compound	space group	functional	remark	computed energy band gap [eV]
K3Nb2AsSe11	Cc, No. 9	B3LYP	it relaxed far from the starting structure	2.45